{"compound": "SnSSe", "space_group": "P-3m1", "system": "-2.4% biaxial strain in the (0001) plane, other dimensions held", "method": "PBE+D3(BJ)", "energy relative to the unstrained cell [meV/atom]": 13.26, "mean in-plane stress, positive in tension [GPa]": -3.888}
{"compound": "tetragonal ZrFeC4", "space_group": "I4/mmm, #139", "method": "PBE", "magnetic moment [μB/atom]": 0.1}
{"compound": "tetragonal HO", "space_group": "P4_12_12, #92", "method": "rSCAN", "remark": "doubtful", "electron effective mass [m_e]": 2.26}
{"compound": "monoclinic Ti6GaAl5", "space_group": "C2/m, #12", "method": "r²SCAN", "calculated band gap [eV]": 0.0}
{"compound": "hexagonal Cr4AlSnC2", "space_group": "P-6m2, #187", "system": "-2.4% biaxial strain in the (0001) plane", "method": "PBEsol", "volume [Å³/atom]": 11}
{"compound": "cubic NaGe", "space_group": "Fd-3m, #227", "method": "PW91", "mean Fermi velocity [10⁵ m/s]": 6.279}
{"compound": "WMo3", "space_group": "P2/m", "method": "PBEsol", "volume [Å³/atom]": 15}
{"compound": "pyrochlore Y2Hf2O7", "space_group": "Fd-3m", "method": "HSE06", "calculated smallest direct gap [eV]": 4.673}